First-principles data

DFT (r2SCAN) predicts that FeTa$_2$Si$_2$ (C2/m) has a nearest-neighbour bond length d(Fe–Si) of 2.18 Å and a nearest-neighbour bond length d(Ta–Si) of 2.58 Å.
r2SCAN+rVV10 predicts that BaSbTe$_2$F (P4/nmm) has a per-atom electron population of the occupied Ba(5p) states of 6.0, a VBM-referenced center of mass of the occupied Ba 5p partial DOS of -12.62 eV, a per-atom electron population of the occupied Sb(5s) states of 1.9, a VBM-referenced center of mass of the occupied Sb 5s partial DOS of -9.05 eV, a per-atom electron population of the occupied Sb(5p) states of 2.7 and a VBM-referenced center of mass of the occupied Sb 5p partial DOS of -3.51 eV.
DFT (r2SCAN) predicts that Ti9Cr4Ni (P63/mmc) has a formation energy of 0.00 eV/atom.
DFT (r2SCAN) predicts that Ga$_6$InMg$_5$ (Immm) has a stiffness coefficient c$_{11}$ of 89.5 GPa, a stiffness coefficient c$_{12}$ of 35.2 GPa, a stiffness coefficient c$_{13}$ of 35.8 GPa, a stiffness coefficient c$_{22}$ of 95.7 GPa, a stiffness coefficient c$_{23}$ of 38.8 GPa and a stiffness coefficient c$_{33}$ of 81.8 GPa.